We ran r²SCAN on Zr4Sc (space group No. 87) and found that its permittivity at 633 nm (ε1) is -4.9 and its permittivity at 633 nm (ε2) is 17.

When InAuPdNi (space group No. 47) is calculated with r²SCAN, the elastic constant (C44) is 60.4 GPa, the elastic constant (C55) is 86.5 GPa and the elastic constant (C66) is 82.3 GPa.

When SrGeOS (space group No. 57) is calculated with r²SCAN, the volume is 21.8 Å³/atom.

When Au3Cs2H6 (space group No. 12) is calculated with r²SCAN, the mean Bader basin volume (Cs) is 39.3 Å³, the mean Bader basin volume (Au) is 28.7 Å³ and the mean Bader basin volume (H) is 10.8 Å³.

We ran r²SCAN on Ti2ZrN4 (space group No. 63) and found that its plasma frequency is 1.26 eV, its rms Fermi velocity is 3.20 ×10⁵ m/s, its resistivity times mean free path is 103 ×10⁻¹⁶ Ω m², its lowest plasma frequency is 1.01 eV, its highest plasma frequency is 1.50 eV and its resistivity times mean free path along best axis is 68.1 ×10⁻¹⁶ Ω m².

We ran r²SCAN on magnesium dimolybdate (space group No. 14) and found that its mean Bader charge (Mg) is 1.78 e, its mean Bader charge (Mo) is 2.76 e and its mean Bader charge (O) is -1.04 e.

We ran r2SCAN shifted to the HSE06 gap on ordered CdSiAs1.5P0.5 (space group No. 5) and found that its refractive index at 589 nm (along a) is 3.79, its refractive index at 589 nm (along b) is 3.81 and its refractive index at 589 nm (perpendicular to the ab plane) is 3.82.

We ran r²SCAN on SrCaYRuO6 (space group Pc) and found that its gap slope with pressure is -2.9 meV/GPa, its computed gap slope with log volume is 0.44 eV, its computed least direct gap slope with log volume is 0.35 eV, its log moment slope with log volume is 0.10 and its hydrostatic bulk modulus is 151 GPa.

When Bi2SrBa3O9 (space group No. 164) is calculated with r²SCAN, the mean electron effective mass is 0.27 m_e.

When CaPb2O2Cl2 (space group C2/m) is calculated with r2SCAN+rVV10 shifted to the HSE06 gap, the refractive index at long wavelengths is 2.03, the electronic permittivity is 4.14, the refractive index at 589 nm is 2.10, the birefringence at long wavelengths is 0.069, the birefringence at 589 nm is 0.074 and the Abbe number is 21.

We ran r²SCAN on Mg2La13 (space group No. 2) and found that its states at the Fermi level is 1.23 per eV per atom.

When YNdS3 (space group No. 62) is calculated with r2SCAN shifted to the HSE06 gap (remark: 4f levels left out), the computed onset above band gap is 0.52 eV, the onset of direct absorption at 10 per μm is 3.06 eV, the direct absorption at 589 nm is 1.0 per μm and the efficiency of an ideal solar cell 0.5 μm thick by direct absorption is 12.7 %.